{"formula": "Ba2Ag2PBi", "sg": "No. 187", "case": "+0.75% biaxial strain in the (11-20) plane", "xc": "DFT-PBEsol", "energy relative to the unstrained structure [meV atom⁻¹]": 0.749, "avg. in-plane stress (+ = tension) [GPa]": 0.548}
{"formula": "CdZn2O3", "sg": "Imm2", "case": "-1.5% biaxial strain in the (001) plane", "xc": "DFT-PBEsol", "energy relative to the unstrained structure [meV atom⁻¹]": 1.447, "avg. in-plane stress (+ = tension) [GPa]": -1.217}
{"formula": "FePtPdNi", "sg": "Pmmm", "case": "-2.4% biaxial strain in the (010) plane", "xc": "PET-OMat-S (machine-learned potential)", "energy relative to the unstrained structure [meV atom⁻¹]": 7.405, "avg. in-plane stress (+ = tension) [GPa]": -3.390}
{"formula": "27R-silicon carbide", "case": "+1.6% uniaxial strain along [11-20]", "xc": "PET-MAD-S 1.6 (machine-learned potential)", "energy relative to the unstrained structure [meV atom⁻¹]": 3.429, "axial stress under uniaxial loading (tensile positive) [GPa]": 6.591}
{"formula": "AlInAsSb", "sg": "No. 160", "case": "-1.5% uniaxial strain along [0001], other dimensions held", "xc": "DFT-PBE", "energy relative to the unstrained structure [meV atom⁻¹]": 1.989, "axial stress under uniaxial loading (tensile positive) [GPa]": -1.439}
{"formula": "MoSeTe", "sg": "No. 187", "case": "-1.5% biaxial strain in the (0001) plane", "xc": "DFT (LDA)", "energy relative to the unstrained structure [meV atom⁻¹]": 6.281, "avg. in-plane stress (+ = tension) [GPa]": -3.158}
{"formula": "Al5Ni2", "sg": "No. 166", "case": "+1.6% biaxial strain in the (0001) plane", "xc": "PET-OMat-S (machine-learned potential)", "energy relative to the unstrained structure [meV atom⁻¹]": 4.601, "avg. in-plane stress (+ = tension) [GPa]": 3.175}
{"formula": "Cs4Au6S5", "sg": "P31m", "case": "+1% uniaxial strain along [0001]", "xc": "DFT-PBEsol", "energy relative to the unstrained structure [meV atom⁻¹]": 0.074, "axial stress under uniaxial loading (tensile positive) [GPa]": 0.074}
{"formula": "SnSiO4", "sg": "No. 7", "case": "+1% biaxial strain in the (001) plane", "xc": "MACE-MPA-0 (machine-learned potential)", "energy relative to the unstrained structure [meV atom⁻¹]": 0.778, "avg. in-plane stress (+ = tension) [GPa]": 0.759}
{"formula": "Ni3Co3Sb2", "sg": "No. 99", "case": "-0.5% uniaxial strain along [100]", "xc": "SevenNet-l3i5 (machine-learned potential)", "energy relative to the unstrained structure [meV atom⁻¹]": 0.134, "axial stress under uniaxial loading (tensile positive) [GPa]": -0.682}
{"formula": "MgHf2O5", "sg": "Cmcm", "case": "-0.8% uniaxial strain along [010]", "xc": "SevenNet-0 (machine-learned potential)", "energy relative to the unstrained structure [meV atom⁻¹]": 0.506, "axial stress under uniaxial loading (tensile positive) [GPa]": -1.493}